{"compound": "solid Cu(C7H10)(C5F7O2) (C7H10 has SMILES C=C(C)C#CCC, C5F7O2 has SMILES O=C(C(F)=C([O-])C(F)(F)F)C(F)(F)F)", "system": "molecular solid, space group: P21/c, formula units per primitive cell: 4", "method": "rev-vdW-DF2", "remark": "this method missed its lab check on differences between like compounds; this functional's sublimation energies depend on the pseudopotentials", "static sublimation energy (no vibrations) [kJ/mol]": 112.5, "sublimation enthalpy at 298 K [kJ/mol]": 107.6, "energy to separate the crystal into unrelaxed molecules [kJ/mol]": 115.1, "energy change of a free molecule on relaxing from its shape in the crystal [kJ/mol]": -2.6}
{"compound": "the sublimation 2 HfI4(s) → Hf2I8(g)", "system": "chain structure, space group C2/c, 4 formula units per primitive cell", "method": "r2SCAN+rVV10//rev-vdW-DF2", "remark": "the same calculation in rev-vdW-DF2 missed its lab check on differences between like compounds", "static sublimation energy (no vibrations) [kJ/mol]": 204.3, "sublimation enthalpy at 298 K [kJ/mol]": 199.4}
{"compound": "the sublimation 1/3 Cu3(C5H7N2)3(s) → CuC5H7N2(g) (C5H7N2 has SMILES Cc1cc(C)[n-]n1)", "system": "molecular crystal, space group P-1, 2 formula units per primitive cell", "method": "PBE0-D4//rev-vdW-DF2", "remark": "the same calculation in rev-vdW-DF2 missed its lab check on differences between like compounds", "static sublimation energy (no vibrations) [kJ/mol]": 340.3, "sublimation enthalpy at 298 K (estimated as the static energy minus 2RT) [kJ/mol]": 335.3}
{"compound": "solid Bi(OtBu)3", "system": "molecular crystal, space group P63, 6 formula units per primitive cell", "method": "rev-vdW-DF2", "remark": "this method missed its lab check on differences between like compounds; this functional's sublimation energies depend on the pseudopotentials", "static sublimation energy (no vibrations) [kJ/mol]": 120.2, "sublimation enthalpy at 298 K [kJ/mol]": 115.3, "energy to separate the crystal into unrelaxed molecules [kJ/mol]": 142.5, "energy change of a free molecule on relaxing from its shape in the crystal [kJ/mol]": -22.3}
{"compound": "solid Pd(C8H8NO)2 (C8H8NO has SMILES CC([O-])=Cc1ccccn1)", "system": "molecular crystal, space group P21/c, 2 formula units per primitive cell", "method": "r2SCAN-D4//rev-vdW-DF2", "remark": "the same calculation in rev-vdW-DF2 missed its lab check on differences between like compounds", "static sublimation energy (no vibrations) [kJ/mol]": 146.8, "sublimation enthalpy at 298 K [kJ/mol]": 143.1, "D4 dispersion part of the static sublimation energy [kJ/mol]": 95.0}
{"compound": "solid Al(iPr-amd)3", "system": "molecular crystal, space group R3, 1 formula unit per primitive cell, hypothetical packing copied from the In analogue, an ordered model of a disordered crystal", "method": "PBE0-D4//rev-vdW-DF2", "remark": "the same calculation in rev-vdW-DF2 missed its lab check on differences between like compounds", "static sublimation energy (no vibrations) [kJ/mol]": 113.7, "sublimation enthalpy at 298 K [kJ/mol]": 110.3, "D4 dispersion part of the static sublimation energy [kJ/mol]": 143.2}
{"compound": "Rh4F20 sublimation to RhF5 vapor (per 1/4 mol of Rh4F20)", "system": "molecular solid, space group: P21/c, formula units per primitive cell: 2", "method": "r2SCAN+rVV10//rev-vdW-DF2", "remark": "the same calculation in rev-vdW-DF2 missed its lab check on differences between like compounds; a free molecule has an imaginary mode; a free molecule's electronic state is unsure", "static sublimation energy (no vibrations) [kJ/mol]": 180.5, "sublimation enthalpy at 298 K [kJ/mol]": 174.3}
{"compound": "solid In(C6H14NS)2Cl (C6H14NS has SMILES CN(C)CC(C)(C)[S-])", "system": "molecular crystal, space group P212121, 4 formula units per primitive cell", "method": "PBE0-D4//rev-vdW-DF2", "remark": "the same calculation in rev-vdW-DF2 missed its lab check on differences between like compounds", "static sublimation energy (no vibrations) [kJ/mol]": 117.6, "sublimation enthalpy at 298 K (estimated as the static energy minus 2RT) [kJ/mol]": 112.6, "D4 dispersion part of the static sublimation energy [kJ/mol]": 115.5}
{"compound": "solid Yb(bipy)(S2CNEt2)3", "system": "molecular crystal, space group P21/c, 4 formula units per primitive cell", "method": "PBE0-D4//rev-vdW-DF2", "remark": "the same calculation in rev-vdW-DF2 missed its lab check on differences between like compounds", "static sublimation energy (no vibrations) [kJ/mol]": 239.9, "sublimation enthalpy at 298 K (estimated as the static energy minus 2RT) [kJ/mol]": 234.9, "D4 dispersion part of the static sublimation energy [kJ/mol]": 234.0}
{"compound": "sublimation 1/2 Ti2(C6H15NSi)2(NMe2)4(s) → TiC10H27N3Si(g) (C6H15NSi has SMILES CC[Si]([N-2])(CC)CC)", "system": "molecular solid, space group: P21/c, formula units per primitive cell: 2", "method": "PBE0-D4//rev-vdW-DF2", "remark": "the same calculation in rev-vdW-DF2 missed its lab check on differences between like compounds", "static sublimation energy (no vibrations) [kJ/mol]": 287.3, "sublimation enthalpy at 298 K [kJ/mol]": 283.9}
{"compound": "solid Fe(C5H4SiMe3)2 (C5H4SiMe3 has SMILES C[Si](C)(C)c1cc[cH-]c1)", "system": "molecular solid, space group: P21/c, formula units per primitive cell: 2", "method": "r2SCAN+rVV10//rev-vdW-DF2", "remark": "the same calculation in rev-vdW-DF2 missed its lab check on differences between like compounds", "static sublimation energy (no vibrations) [kJ/mol]": 118.7, "sublimation enthalpy at 298 K (estimated as the static energy minus 2RT) [kJ/mol]": 113.7}
{"compound": "solid Mg(C5Me5)2", "system": "molecular solid, space group: P21/c, formula units per primitive cell: 6", "method": "r2SCAN-D4//rev-vdW-DF2", "remark": "the same calculation in rev-vdW-DF2 missed its lab check on differences between like compounds", "static sublimation energy (no vibrations) [kJ/mol]": 98.2, "sublimation enthalpy at 298 K (estimated as the static energy minus 2RT) [kJ/mol]": 93.3, "D4 dispersion part of the static sublimation energy [kJ/mol]": 66.7}